MACE-MPA-0+D3(BJ) (machine-learned potential) run on GeSe₄Sn (No. 17), (2,2) superlattice finished: Voigt–Reuss–Hill shear modulus = 12.99 GPa, Hill Young's modulus E_H = 33.12 GPa, Poisson's ratio ν_H in the Hill approximation = 0.275, longitudinal sound velocity v_l (polycrystalline) = 2.886 km/s, transverse elastic wave velocity in the polycrystal = 1.609 km/s, θ_D from elastic constants = 175.7 K
MN12-SX run on Ga₄S₂SeTe (No. 156), (2,2) superlattice finished: calculated energy band gap = 1.1 eV
r2SCAN meta-GGA run on PtRh₂Ti₄ (No. 166) finished: E_f = -0.7 eV per atom
r2SCAN meta-GGA run on Au₄CuTi (No. 12), (2,2) superlattice (remark: doubtful: it includes the strain energy of another functional's geometry) finished: E_f = -0.2 eV per atom
DFT-LDA run on CdPbAsP (I212121), 1 + 1 superlattice (remark: doubtful: it includes the strain energy of another functional's geometry) finished: E_f = 0.1 eV per atom
N12 run on Nb4Co4InGa (P4/m), 1 + 1 superlattice finished: average DOS within approximately ±0.4 eV of the Fermi level = 0.686 states/eV per atom
r2SCAN meta-GGA run on Ti2Cu3Ag3 (P21/m), 2 + 2 superlattice finished: calculated energy band gap = 0.0 eV
r2SCAN meta-GGA run on CsRbAg2Cd2Se4 (P-4m2), 2 + 2 superlattice finished: V/N = 29 Å³ per atom